Computed values

* TiO2-II (space group Pbcn), +1.6% uniaxial strain along [001]: GFN1-xTB (tight binding) lowest optical phonon at the zone centre (negative if imaginary) 131.9 cm⁻¹
* VTaC2 (space group P4/mmm): DFT-PBE lowest optical phonon at the zone centre (negative if imaginary) 197.4 cm⁻¹
* AuAgI₂ (space group R3m, No. 160): PET-OMat-S (machine-learned potential) lowest optical phonon at the zone centre (negative if imaginary) 14.40 cm⁻¹
* Pt₄SiGe₃ (space group Pm, No. 6): PET-OMat-S (machine-learned potential) lowest optical phonon at the zone centre (negative if imaginary) 11.18 cm⁻¹
* Ag₉In₂Sb (space group P2/m, No. 10): MACE-MPA-0 (machine-learned potential) lowest optical phonon at the zone centre (negative if imaginary) 36.84 cm⁻¹
* O3-type NaCoO₂, -4.5% [0001] uniaxial strain: DFT-PBEsol lowest optical phonon at the zone centre (negative if imaginary) 226.5 cm⁻¹
* MoRh (space group R3̄m, No. 166), (0001) in-plane biaxial strain of -1%: PET-OMAD-S (machine-learned potential) lowest optical phonon at the zone centre (negative if imaginary) 122.9 cm⁻¹
* Cd₂HgTe₃ (space group I4̄m2, No. 119): SevenNet-0 (machine-learned potential) lowest optical phonon at the zone centre (negative if imaginary) 25.15 cm⁻¹
* HfTaGe₂ (space group P4/mmm, No. 123): DFT (LDA) lowest optical phonon at the zone centre (negative if imaginary) 50.89 cm⁻¹
* YTe₂I₂, isolated sheet: DFT-PBEsol lowest optical phonon at the zone centre (negative if imaginary) 17.16 cm⁻¹
* Ge₂SSe (space group R3̄m, No. 166), pressure: 6 GPa: PET-OMAD-S (machine-learned potential) lowest optical phonon at the zone centre (negative if imaginary) 40.38 cm⁻¹
* Au₅Hg (space group P3m1, No. 156): PET-OMAD-S (machine-learned potential) lowest optical phonon at the zone centre (negative if imaginary) 10.61 cm⁻¹